DFT results

| compound | symmetry | system | method | remark | result |
|---|---|---|---|---|---|
| clean Si(001)-2×1 | - | reaction SiH3Cl(g) → SiH2Cl* + H* (dissociative adsorption) at facing atoms of two dimer rows (bare Si and bare Si), 2.36 nm² cell | r2SCAN+rVV10 | so low a frequency is only rough | lower bound on the imaginary frequency of the transition state 122 1/cm |
| tetragonal P4mm BaTiO<sub>3</sub>(001) ferroelectric capacitor with Pt(001) electrodes under short-circuit boundary conditions | - | 17 cation planes thick, ending in BaO, at -3% biaxial strain, fcc Pt strained to fit the film, single domain, planes counted from the interface that the polarization points away from | r2SCAN+rVV10 | not checked against measurements; an interface reacted | cation ⟨q<sub>Bader</sub>⟩ in cation layer 1 1.52 e; cation ⟨q<sub>Bader</sub>⟩ in cation layer 2 2.25 e; cation ⟨q<sub>Bader</sub>⟩ in cation layer 3 1.56 e; cation ⟨q<sub>Bader</sub>⟩ in cation layer 4 2.26 e; cation ⟨q<sub>Bader</sub>⟩ in cation layer 5 1.56 e; cation ⟨q<sub>Bader</sub>⟩ in cation layer 6 2.26 e |
| hydrogen-passivated Si<sub>0.5</sub>Ge<sub>0.5</sub>(100)-(2×1) surface with a single H on every dimer atom | - | reaction Ge-H* + HfCl4 → Ge-Cl* + HfHCl3, 1.22 nm² cell | optB88-vdW//r2SCAN+rVV10 | r2SCAN+rVV10 missed its lab check on barriers; one random arrangement of the alloy | energy barrier with respect to the adsorbed state 1.09 eV; transition-state level, with the zero of energy at the separated reactants 0.49 eV |
| the gas-phase dissociative ionization e⁻ + 1-C4H8 → CH3CHCHCH2 + H⁺ + 2 e⁻ | - | parent molecule: 1-butene | B2GP-PLYP-D3(BJ)//ωB97X-D3(BJ) | this method's mean absolute error is over its lab check's limit | thermochemical reaction threshold ΔE(0 K) 17.06 eV |
| Al-terminated Al<sub>3</sub>Ta(110) with an adlayer of AlF | - | 1.4 nm² cell | RPBE//rev-vdW-DF2 | not checked against measurements; lies above a mixture of thinner and denser layers in rev-vdW-DF2 | average E<sub>ads</sub> at 2.2 adsorbates/nm², negative for exothermic adsorption -1.40 eV; average E<sub>ads</sub> at 4.3 adsorbates/nm², negative for exothermic adsorption -1.46 eV |
| Ir adatom on free-standing O-doped 1H-TaS<sub>2</sub> monolayer (one upper-face S replaced by O) | - | where it lands from above | rev-vdW-DF2 | - | Bader charge on the Ir atom 0.14 e; atomic moment of iridium by Hirshfeld analysis 0.00 Bohr magnetons; total magnetic moment 0 Bohr magnetons; r<sub>min</sub>(Ir–O) 2.13 Å; r<sub>min</sub>(Ir–S) 2.25 Å; r<sub>min</sub>(Ir–Ta) 2.50 Å |
| clean Si(001)-2×1 | - | reaction SiH4(g) → SiH3* + H* (dissociative adsorption; SiH3 goes to the Sb atom and H to the Si atom) at the two atoms of one dimer (bare Si and bare Sb), 2.36 nm² cell | r2SCAN+rVV10 | this method missed its lab check on barriers; a barrierless path may exist; a lower path may exist; other bonds change too; the saddle covers only part of the step | activation energy with respect to the adsorbed reactant 0.62 eV; ΔE‡ measured from the infinitely separated reactants 0.39 eV |
| V<sub>6</sub>C<sub>5</sub> | P3<sub>1</sub>12, trigonal | - | optB88-vdW//rev-vdW-DF2 | not checked against measurements | heat of formation at 298 K from harmonic phonons -0.631 eV/atom |
| Mg-doped polar orthorhombic ZrO<sub>2</sub> (Pca2₁) with Mg on 3.12% of cation sites and charge-compensating vacancies on 1.56% of O sites | - | clamped to the polar phase's (001) plane at -3% biaxial strain, in its own lowest orientation, one quasi-random Zr31MgO63 cell | PBEsol | not checked against measurements | shortest pseudocubic lattice parameter 4.897 Å; intermediate pseudocubic lattice constant 5.090 Å; longest pseudocubic lattice parameter 5.310 Å |
| gas-phase reaction Si(GeH3)Cl3 → SiCl3 + GeH3 | - | - | r2SCAN-D4//PBE0-D3(BJ) | - | bond dissociation enthalpy, ΔH_298 285.8 kJ/mol |
| amorphous indium zinc oxide with an atomic In:Zn ratio of 1:5 | - | Zn atom (neighbours O at 1.95, 1.97 and 2.15 Å; H at 1.61 Å; nearest metal Zn at 2.68 Å; 1.61 Å from the defect) at interstitial H (charge -1; as H on metal; nearest metals Zn at 1.6 Å, Zn at 1.7 Å, Zn at 2.7 Å, Zn at 2.8 Å and In at 2.8 Å) | r2SCAN | such values missed their lab check; a learned potential made the glass; usually not the lowest form at this charge | C_Q (e²qQ/h) of ⁶⁷Zn -27.1 MHz; EFG asymmetry parameter η 0.64 |
| a-SiO<sub>2</sub> slab with 4.1 surface OH per nm² | - | bis(cyclopentadienyl)ruthenium adsorbed on a full inhibitor layer of trimethoxy(propyl)silane (bound by Si(nPr)(OMe)3 + H* → SiC5H13O2* + CH4O; 2.8 per nm²), 1.45 nm² cell, gas at 10 Pa | transition-state theory on r2SCAN+rVV10 | not checked against measurements; one patch of a glass that a learned potential made; the slab has a lower form; with estimated vibrations | log10(equilibrium coverage) of the molecularly adsorbed species at 250 °C, as a fraction of sites and with reactions neglected -8.3 |
| SiH<sub>3</sub>F on Si-terminated NbSi<sub>2</sub>(10-12) | - | - | RPBE//rev-vdW-DF2 | the same calculation in rev-vdW-DF2 missed its lab check; some starts fell apart, so it may be short-lived | binding energy to the surface (negative if bound) -0.34 eV; formation energy E<sub>f</sub> with respect to gaseous HF, SiH<sub>4</sub> and H<sub>2</sub> -1.32 eV |
| 3C-silicon carbide | F-43m, cubic | substitutional B impurity at the C site, 3C polytype, charge +1, spin 1, about C3v symmetry | HSE06 | the ground state is unsure | total boron spin population 0.62 electrons; total carbon spin population 1.00 electrons; total silicon spin population 0.38 electrons |
| TaN (tantalum nitride) | P-6m2, hexagonal | substitutional Co impurity at the Ta site | PBEsol on r2SCAN geometries | not checked against measurements | E<sub>sol</sub>(Co), μ_Co = E<sub>bulk</sub>(Co), μ_Ta = E<sub>bulk</sub>(Ta) 3.48 eV |
| the reaction Ir(C2H4)2(Cp)* → Ir(cyclo[CCHCHCHCH])(C2H4)2* + H* on Ir(211) | - | - | harmonic transition-state theory on RPBE//rev-vdW-DF2 | it probably has a faster way to split; no saddle was found on the path | decadic logarithm of the forward rate coefficient in s⁻¹ at 200 °C 9.3; decadic logarithm of the forward rate coefficient in s⁻¹ at 300 °C 10.1; decadic logarithm of the forward rate coefficient in s⁻¹ at 400 °C 10.7; 300 °C reverse rate constant per site at unit coverages, log10(k/s⁻¹) -11.2; log10 of the probability of reaction per surface impingement from the gas at 300 °C -1.7 |
| hafnon (hafnium silicate) | - | Mo at an interstitial site | r2SCAN with HSE06 band edges | a lower state may be missing; less sure for a partly filled d or f shell; the host's gap may be too narrow | (-2/-4) transition level above the valence band 6.29 eV; (-2/-4) transition level below the conduction band 0.95 eV |
| polar dissociation of an isolated Bi(SiH<sub>3</sub>)<sub>2</sub> molecule to Bi(SiH<sub>3</sub>)⁺ and SiH<sub>3</sub>⁻ by electron impact | - | - | CCSD(T)//ωB97X-D3(BJ) | not checked against measurements | thermochemical reaction threshold ΔE(0 K) 8.06 eV |
| clean NiSi(010) surface (indexed in Pnma with b as the shortest axis) | - | surface Si atom (bonded to 4 Ni and Si, and to Cl of the adsorbate; 0.1 Å above the adsorbate-free surface's top heavy atom) beside reacted SiH3Cl (split into SiH3 (on Ni and Si) and Cl (on Si)), coverage 0.89 per nm² | r2SCAN+rVV10 | the thin slab distorts; the surface is metastable, as it has a lower form; other products may be lower | distance from Si to its nearest bonded Ni neighbour 2.25 Å; maximum Si–Ni bond length 2.44 Å; bonded Si–Si distance 2.46 Å; interatomic distance of the Si-Cl bond (substrate to adsorbate) 2.11 Å |
| Si<sub>46</sub>N<sub>32</sub>C<sub>26</sub>H<sub>28</sub> model of a-SiCN:H at 21 at% H | - | one HCl molecule | rev-vdW-DF2 on r2SCAN+rVV10 geometries | not checked against measurements; the glass is a bond-switching model; for the intact gas, which may also react with the glass; in some cells counted from a lower form of the glass | solution energy at the most stable site (relative to the free gas, negative if bound, median of 5 cells) -0.57 eV |
| bilayer of α-In2Se3-type Ga2S3 (fourfold side down) on α-In2Se3-type Ga2S3 (fourfold side up) sliding from AcBbA BaAcB to AcBbA CbBaC stacking | - | sites lettered from the bottom, anions in capitals | optB86b-vdW | not checked against measurements; sensitive to the choice of valence shells | interlayer binding energy (in AcBbA CbBaC stacking) 19.43 meV/Å²; peak interlayer shear stress (out of AcBbA CbBaC stacking) 335 MPa |
| gas-phase dissociation AlF3(NHMe2) → AlF2(NHMe2) + F | - | - | B2GP-PLYP-D3(BJ)//ωB97X-D3(BJ) | not checked against measurements | BDE(0 K) 7.16 eV |
| dissociation of adsorbed CH<sub>3</sub>C into adsorbed CH<sub>2</sub>C and H on Ru(10-11) | - | - | harmonic transition-state theory on r2SCAN+rVV10//rev-vdW-DF2 | the same calculation in rev-vdW-DF2 missed its lab check on barriers | decadic logarithm of the forward rate coefficient in s⁻¹ at 200 °C 7.2; decadic logarithm of the forward rate coefficient in s⁻¹ at 300 °C 8.1; decadic logarithm of the forward rate coefficient in s⁻¹ at 400 °C 8.8; 300 °C reverse rate constant per site at unit coverages, log10(k/s⁻¹) 7.4 |
| V_O in a-In-Ga-Zn-O (In:Ga:Zn = 2:3:1) | - | 174-atom sample no. 7 | r2SCAN + transition-state theory | a learned potential made the glass; not checked against measurements; a lower path may be missing | log10 defect diffusivity (cm²/s), 100 °C, E<sub>F</sub> at conduction band minimum, trapping at q = 0 -21.0; log10 defect diffusivity (cm²/s), 200 °C, E<sub>F</sub> at conduction band minimum, trapping at q = 0 -16.8; log10 defect diffusivity (cm²/s), 300 °C, E<sub>F</sub> at conduction band minimum, trapping at q = 0 -14.1; log10 defect diffusivity (cm²/s), 400 °C, E<sub>F</sub> at conduction band minimum, trapping at q = 0 -12.2 |
| clean (-111) facet of m-ZrO<sub>2</sub> | - | reaction Zr(acac)3* + Hacac(g) → Zr(acac)4* + H* (on O) at a top Zr atom (originally bonded to 6 O), 1.33 nm² cell | HSE06-D3(BJ)//r2SCAN+rVV10 | not checked against measurements; a state may be metastable; crowded by its periodic images | reaction energy of the ligand's uptake -0.98 eV |
| Al<sub>2</sub>SiO<sub>5</sub> (amorphous) | - | reaction Si-O + HF → Si-F + H-O of one molecule with one Si-O bond, at one 1.7 Å bond picked as typical, with the attacked Si bonded to 4 O, and the leaving O to 2 Si and 1 Al at angles of 92° and 139° to the bond | PBE0-D3(BJ) on r2SCAN+rVV10 geometries | the same calculation in r2SCAN+rVV10 missed its lab check on reaction energies; a learned potential made the glass; other bonds change too; the search is unsure in glasses with a metal; includes a lasting rearrangement of the glass | overall reaction energy from the free gas molecule and guest-free glass to the product (negative if downhill) -0.04 eV |
| neutral loss of AsH<sub>3</sub> on electron ionization of gaseous GaCl(AsH<sub>3</sub>) (products: GaCl⁺ + AsH<sub>3</sub> + 2 e⁻) | - | - | PBE0-D3(BJ)//ωB97X-D3(BJ) | not checked against measurements | thermochemical reaction threshold ΔE(0 K) 9.97 eV |
| the gas-phase reaction AsEt3 → AsHEt2 + C2H4 | - | - | CCSD(T)//PBE0-D3(BJ) | not checked against measurements | 298 K reaction enthalpy 108.0 kJ/mol |
| dissociative electron attachment to gas-phase TiFCl<sub>2</sub> yielding TiFCl⁻ + Cl | - | - | PBE0-D3(BJ)//ωB97X-D3(BJ) | not checked against measurements; a ground state's spin is unsure | thermochemical reaction threshold ΔE(0 K) 3.64 eV |
| zinc-blende indium phosphide | F-43m, cubic | Sn at an interstitial site, in the lowest form on its migration path | PBEsol | a rival form or path lies close; the same calculation in r2SCAN missed its lab check | relaxation volume (charge state +2, electron reservoir at the VBM) 35.6 Å3; V<sub>rel</sub> (q = +2, E<sub>F</sub> = CBM) 61.3 Å3 |
| Ti<sub>5</sub>Si<sub>3</sub> (pentatitanium trisilicide) | P6<sub>3</sub>/mcm, hexagonal | 0.2 at.% excess Si | r2SCAN + dilute-defect thermodynamics | this method missed its lab check on diffusion in compounds | effective activation energy for Ti-vacancy-mediated diffusion in the basal plane at 300 °C (formation + migration) 4.89 eV |
| Ti<sub>3</sub>SiC<sub>2</sub> (titanium silicon carbide) | P6<sub>3</sub>/mmc, hexagonal | Ru diffusion via vacancies, on Si's site, paired with a vacancy of Si | PBEsol on r2SCAN geometries | not checked against measurements | E<sub>b</sub>(solute–vacancy), with E<sub>b</sub> > 0 for attraction 0.06 eV |